DFT results

amorphous Si3N4 with 4.3 NH2 and 4.3 NH per nm², reaction N-H* + Mo(NMe2)4 → N-Mo(NMe2)3* + HNMe2 (Mo(NMe2)4 = tetrakis(dimethylamido)molybdenum) at a full inhibitor layer of acetylacetone (enol) (bound by Hacac + NH2* → C5H7O2* + NH3; 3.4 per nm²), less one molecule per cell,, 1.16 nm² cell | HSE06-D3(BJ)//r2SCAN+rVV10 (remark: not checked against measurements; its edge-sharing tetrahedra may be unusually reactive; one patch of a glass that a learned potential made; the slab has a lower form) | saddle-point energy relative to the isolated reactants: 2.97 eV | activation energy E<sub>a</sub> referenced to the adsorbed state: 3.52 eV | inhibitor-induced shift in transition-state energy (inhibited minus uninhibited surface, each at its best site): 3.17 eV | energy of the separated products relative to the separated reactants: 1.03 eV
amorphous SiO<sub>2</sub> film surface with an areal OH density of 4.1/nm², reaction O-[C3H9Si]* + Mo(NMe2)4 → O-Mo(NMe2)3* + [C3H9Si]NMe2 (Mo(NMe2)4 = tetrakis(dimethylamido)molybdenum) at a full inhibitor layer of (dimethylamino)trimethylsilane (bound by SiMe3(NMe2) + H* → SiC3H9* + C2H7N; 2.8 per nm²), 1.45 nm² surface unit cell | optB88-vdW//r2SCAN+rVV10 (remark: not checked against measurements; one patch of a glass that a learned potential made; the slab has a lower form) | saddle-point energy relative to the isolated reactants: 1.99 eV | activation energy E<sub>a</sub> referenced to the adsorbed state: 2.76 eV | energy of the separated products relative to the separated reactants: -0.02 eV
amorphous Al<sub>2</sub>O<sub>3</sub> film surface with an areal OH density of 7.2/nm², reaction O-H* + Ru(EtCp)2 → O-Ru(EtCp)* + EtCpH (Ru(EtCp)2 = bis(ethylcyclopentadienyl)ruthenium) at a full inhibitor layer of butylphosphonic acid (bound by BuPO3H2 + OH* → PC4H10O3* + H2O; 5.4 per nm²), 1.11 nm² surface unit cell | HSE06-D3(BJ)//r2SCAN+rVV10 (remark: not checked against measurements; from a constrained structure, not a true saddle; one patch of a glass that a learned potential made; the reference layer relaxed to a lower form; the slab has a lower form) | saddle-point energy relative to the isolated reactants: 12.15 eV | activation energy E<sub>a</sub> referenced to the adsorbed state: 12.88 eV | inhibitor-induced shift in transition-state energy (inhibited minus uninhibited surface, each at its best site): 11.19 eV
bare ruthenium(0001), reaction AlMe2(OiPr) → AlMe(OiPr)* + Me* (AlMe2(OiPr) = isopropoxodimethylaluminium) at a full inhibitor layer of aniline (bound by aniline → C6H6N* + ½ H2; 1.9 per nm²), 1.57 nm² surface unit cell | rev-vdW-DF2//r2SCAN+rVV10 (remark: not checked against measurements) | saddle-point energy relative to the isolated reactants: -1.02 eV | activation energy E<sub>a</sub> referenced to the adsorbed state: 0.62 eV | ΔE<sub>r</sub> for forming the adsorbed products from the non-interacting reactants: -1.22 eV
amorphous HfO<sub>2</sub> film surface with an areal OH density of 6.7/nm², reaction [C5H7O2]* + Ru(tmm)(CO)3 → [C5H7O2]Ru(tmm)(CO)2* + CO (Ru(tmm)(CO)3 = tricarbonyl(trimethylenemethane)ruthenium) at a full inhibitor layer of acetylacetone (enol) (bound by Hacac + OH* → C5H7O2* + H2O; 3.3 per nm²), less one molecule per cell,, 1.19 nm² surface unit cell | HSE06-D3(BJ)//r2SCAN+rVV10 (remark: not checked against measurements; an unconfirmed saddle; one patch of a glass that a learned potential made) | saddle-point energy relative to the isolated reactants: 1.69 eV | activation energy E<sub>a</sub> referenced to the adsorbed state: 2.25 eV
bare W(110), reaction AlMe2(OiPr) → AlC4H10O* + CH3* (AlMe2(OiPr) = isopropoxodimethylaluminium) at a full inhibitor layer of acetylacetone (enol) (bound by Hacac → C5H7O2* + ½ H2; 2.7 per nm²), less one molecule per cell,, 1.48 nm² cell | optB88-vdW//r2SCAN+rVV10 (remark: not checked against measurements; from a constrained structure, not a true saddle) | saddle-point energy relative to the isolated reactants: -2.20 eV | inhibitor-induced shift in transition-state energy (inhibited minus uninhibited surface, each at its best site): 0.34 eV